Simulation summary

[rev-vdW-DF2//r2SCAN+rVV10] reorganized amorphous Si3N4 surface with NH2 and NH terminations after HF adsorption to a coverage of 5.2 nm⁻², surface area of 1.16 nm² per cell (remark: a rebuilt layer, which a real surface needn't reach; one patch of a glass that a learned potential made; the starting surface has a lower form): shift of the vacuum level from the unmodified surface (against the potential deep in the slab) = 0.39 eV